Mg2PtAg2Pd (Pm) / SCAN+rVV10 (remark: doubtful: it includes the strain energy of another functional's geometry) / energy of mixing from Mg2PtPd3 and Mg2PtAg3 in the Cmmm structure: -18.34 meV/atom